Calculated properties

At the r²SCAN level, a neutral V_Se center (site 7 of 8) in Ti₂NbMoSe₈ (space group Cm, No. 8) (24-atom cell) (remark: doubtful: the cells may be in different spin or electronic states, so their differences needn't come from the stated change) shows a density of states within about 0.4 eV of the Fermi level of 0.457 states/eV per atom and a largest spin moment on one atom of 0.450 μB.
According to EV93, a neutral Y interstitial in Y2ScGa9 (space group P4/mmm) (24-atom cell) has a density of states within about 0.4 eV of the Fermi level of 0.406 states/eV per atom.
At the N12 level, Mg₂InBi (space group Pmmn, No. 59) (remark: doubtful) shows a density of states within about 0.4 eV of the Fermi level of 0.446 states/eV per atom.
According to LAK, a neutral V_P center in MgCuPI (space group Pmm2, No. 25) (32-atom cell) has a density of states within about 0.4 eV of the Fermi level of 0.231 states/eV per atom.
At the r2SCAN+SOC level, a Zn_Au center (site 4 of 5) in MgAu₁₄Cu (space group P4/mmm, No. 123) (1 in 28) shows a density of states within about 0.4 eV of the Fermi level of 0.295 states/eV per atom.
At the vdW-DF-cx level, Ga substituting for Ge (next to 5 Ni and 4 Pt) in PtNi3Ge2 (space group P4mm) (25% Ga) shows a density of states within about 0.4 eV of the Fermi level of 0.374 states/eV per atom.
According to PBEsol, Cr substituting for Al in AlB2 (space group P6/mmm) (4.17% Cr) has a density of states within about 0.4 eV of the Fermi level of 0.140 states/eV per atom.
According to r²SCAN, Ag substituting for Pt in SrPtAl6 (space group P4/mmm) (1 in 4) has a density of states within about 0.4 eV of the Fermi level of 0.265 states/eV per atom.
At the r2SCAN+rVV10 level, Nb₃B₄ (space group Immm, No. 71) shows a density of states within about 0.4 eV of the Fermi level of 0.286 states/eV per atom.
At the HSE06 level, a Bi_Sc center in ScZr₃O (space group Pm3̄m, No. 221) (1 in 8) shows a density of states within about 0.4 eV of the Fermi level of 0.654 states/eV per atom.
At the r²SCAN level, a Hg_In center (5-fold site) in Sr₃In₇Ga₄ (space group P1̄, No. 2) (1 in 14) shows a density of states within about 0.4 eV of the Fermi level of 0.345 states/eV per atom.
At the PBEsol level, a neutral V_Cr center (site 3 of 3) in CrHfCN (space group P3m1, No. 156) (48-atom cell) shows a density of states within about 0.4 eV of the Fermi level of 0.510 states/eV per atom, a spin polarisation near the Fermi level of 51.65 %, a net spin moment of the cell of 22.6 μB and a largest spin moment on one atom of 2.099 μB.
According to HSE06, Fe₃Pt (space group P6₃/mmc, No. 194) (remark: doubtful: the cells may be in different spin or electronic states, so their differences needn't come from the stated change) has a density of states within about 0.4 eV of the Fermi level of 0.429 states/eV per atom, a spin polarisation near the Fermi level of -59.24 % and a largest spin moment on one atom of 3.335 μB. Experimentally, Fe3Pt (ordered fcc, Pm-3m) has an ordered moment of 2.7 μB (for Fe).
At the r²SCAN level, a neutral Oᵢ center in La₁₂InSn₃ (space group P4/mmm, No. 123) (32-atom cell) shows a density of states within about 0.4 eV of the Fermi level of 1.115 states/eV per atom.
At the optPBE-vdW level, CuAsSe (space group Pnma, No. 62) shows a density of states within about 0.4 eV of the Fermi level of 0.166 states/eV per atom.
At the r²SCAN level, a Zr_Nb center (site 3 of 4) in Ta₂Nb₄As₃P₃ (space group P1, No. 1) (1 in 16) shows a density of states within about 0.4 eV of the Fermi level of 0.291 states/eV per atom.
According to r2SCAN+SOC, a La_Sc center in Sc₄Ir₇Ge₆ (space group Im3̄m, No. 229) (1 in 8) has a density of states within about 0.4 eV of the Fermi level of 0.386 states/eV per atom.
At the N12 level, Cd substituting for Zn in Mg5AgZn2 (space group I4/mcm) (12.5% Cd) shows a density of states within about 0.4 eV of the Fermi level of 0.326 states/eV per atom.
At the HSE06 level, SnSi₅C₄Ge₂ (space group Pm, No. 6) shows a density of states within about 0.4 eV of the Fermi level of 0.132 states/eV per atom.
According to r2SCAN+SOC, Na substituting for Al (site 2 of 2) in D022 NbAl3 (space group I4/mmm) (2.08% Na) has a density of states within about 0.4 eV of the Fermi level of 0.222 states/eV per atom.
According to GAM, MoAl₄ (space group Cm, No. 8) has a density of states within about 0.4 eV of the Fermi level of 0.386 states/eV per atom.
According to PBEsol, a neutral Au vacancy (next to 2 Au, 6 Ni and 4 Sn) in Ni3Au2CuSn2 (space group Pm) (32-atom cell) has a density of states within about 0.4 eV of the Fermi level of 0.593 states/eV per atom.
At the r²SCAN level, a Zr_Hf center in HfTa₅N₆ (space group P3̄m1, No. 164) (1 in 4) shows a density of states within about 0.4 eV of the Fermi level of 0.291 states/eV per atom.
At the AM05 level, PtSi₂ (space group Pnnm, No. 58) (remark: doubtful: the k-mesh, or the interpolation on it, may be too coarse) shows a density of states within about 0.4 eV of the Fermi level of 0.329 states/eV per atom.
According to r2SCAN+D3(BJ), a P_Se center (next to 3 Zr) in Hf₂ZrSe₂Te₄ (space group P3m1, No. 156) (1 in 8) has a density of states within about 0.4 eV of the Fermi level of 0.171 states/eV per atom.
At the r2SCAN+SOC level, Y substituting for Ru in B2 TiRu (space group Pm-3m) (1 in 16) shows a density of states within about 0.4 eV of the Fermi level of 0.446 states/eV per atom.
At the HSE06 level, a Sb_Bi center in Cu₄Sn₃Bi (space group Pmm2, No. 25) (1 in 4) shows a density of states within about 0.4 eV of the Fermi level of 0.313 states/eV per atom.
According to PBEsol, Nb₆Mn₇ (space group R3̄m, No. 166) has a density of states within about 0.4 eV of the Fermi level of 1.339 states/eV per atom, a shear modulus (Hill average) of 78.81 GPa, a Young's modulus (Hill average) of 213.5 GPa, an elastic constant C11 of 366.1 GPa, an elastic constant C12 of 205.9 GPa and an elastic constant C13 of 171.9 GPa.
According to SG4, a Ge_Sb center in half-Heusler ZrRuSb (1 in 8) has a density of states within about 0.4 eV of the Fermi level of 1.115 states/eV per atom.
At the HSE12s level, V2MoAl (space group P42/mmc) shows a density of states within about 0.4 eV of the Fermi level of 0.729 states/eV per atom.
According to LDA, an In_Al center in Co₂Al₂Si (space group P3̄m1, No. 164) (1 in 12) has a density of states within about 0.4 eV of the Fermi level of 0.588 states/eV per atom.
According to r2SCAN+rVV10, a Ni_Au center in Mg₄La₂PdAu (space group Amm2, No. 38) (1 in 4) has a density of states within about 0.4 eV of the Fermi level of 0.557 states/eV per atom.